DFT results

- AlIr3Pb2 (P4/mmm, No. 123), with the lattice vectors of Ir3Ga2Al: AM05 DOS within ~0.2 eV of EF 0.755 states/eV per atom
- AlCaCl4F2In (C2, No. 5): HSE06 hybrid DFT ΔH_mix relative to CaInAlF6 (P312) and CaInAlCl6 (P312) -14.08 meV per atom
- ordered MgSe0.125S0.125Te0.75 (Pm, No. 6): TPSSh average volume per atom 31.4 Å³/atom
- AlCuRu2 (P4/mmm, No. 123), with the lattice vectors of Pt2CuAl: r2SCAN-L DOS within ~0.2 eV of EF 1.114 states/eV per atom, mean magnitude of the group velocity on the Fermi surface 3.222 10⁵ m/s
- Al2NiPt (Cm, No. 8): TPSS (remark: doubtful: it includes the strain energy of another functional's geometry) E_form -0.75 eV per atom
- L12 Ir3V, at p = 6 GPa: HSE06 hybrid DFT (remark: without LO-TO splitting) highest Γ-point phonon frequency 201 cm-1
- NbSc2Zn (P4/mmm, No. 123): DFT (PBEsol) bulk elastic modulus 92 GPa
- S4SnTi (P3m1, No. 156), biaxially strained by -2% in the (0001) plane: HISS theoretical bandgap 1.38 eV
- BiKLi2 (R-3m, No. 166): PBEsol+D3 (remark: doubtful: it includes the strain energy of another functional's geometry) E_form -0.49 eV per atom
- ordered Ga0.75Al0.25P0.25As0.75 (R3m, No. 160), biaxially strained by -2.4% in the (11-20) plane: r2SCAN+rVV10 average volume per atom 21.2 Å³/atom
- Hf3ScZr2 (P-62m, No. 189): MACE-MPA-0 (machine-learned potential) Hill-averaged shear modulus GH 51.03 GPa, isotropic Young's modulus in the Voigt–Reuss–Hill (VRH) scheme 130.7 GPa, elastic stiffness coefficient c11 161.9 GPa, elastic stiffness coefficient c12 62.68 GPa, elastic stiffness coefficient c13 65.11 GPa, elastic stiffness coefficient c33 187.0 GPa
- AgSb3S6 (C2/m): r2SCAN+D3(BJ) (remark: doubtful: the gap is so narrow that the bands may be crossed or inverted) theoretical Eg (direct) 0.239 eV